Simulation summary

| Crystal | Case | Theory | Remark | Result |
|---|---|---|---|---|
| added bromine atom in amorphous TaN | in one cell, at the most stable site, with nearby atoms Ta 2.67, Ta 2.70, N 2.74, Ta 2.88, Ta 2.88, N 2.94, Ta 3.02 Å away | r2SCAN | a most stable site has a host atom moved to another place, and a lower one may have been missed; a learned potential made the glass | lowest of the three Br vibrational frequencies with host atoms fixed 152 cm^-1; Br local vibrational mode (LVM) frequency (middle of three, fixed host) 170 cm^-1; highest of the three local vibrational mode (LVM) frequencies of Br in the frozen host 190 cm^-1 |
| α-In₂Se₃-type monolayer Al₂SeTe₂ (Se-Al-Te-Al-Te, bottom to top) | optimized from a polar initial structure, lower metal tetrahedrally and upper metal octahedrally coordinated | LDA | not checked against measurements; rough, as the gap is nearly or fully closed; another form is lower than the polar one | VBM relative to the vacuum level above -5.384 eV; CBM vs. vacuum (top surface) -5.275 eV |
| non-crystalline In–Ga–Zn oxide with [In]:[Ga]:[Zn] = 3:1:1 | O atom (bonded to 4 In at 2.13 to 2.25 Å), no defects, quench #8 | LAK on r²SCAN geometries | such values missed their lab check; a learned potential made the glass; the sign means little, as η is near 1 | ¹⁷O quadrupole coupling C_Q (eQV_zz/h) -2.55 MHz |
| individual nickel atom adsorbed on the (111) surface of iridium under an equibiaxial compressive strain of 3% | - | transition-state theory on r²SCAN+rVV10 | not checked against measurements | site-to-site jump frequency per path along the easiest direction at 25 °C 2.6e+08 s⁻¹; site-to-site jump frequency per path along the easiest direction at 100 °C 1.7e+09 s⁻¹; site-to-site jump frequency per path along the easiest direction at 250 °C 1.4e+10 s⁻¹; site-to-site jump frequency per path along the easiest direction at 400 °C 4.5e+10 s⁻¹ |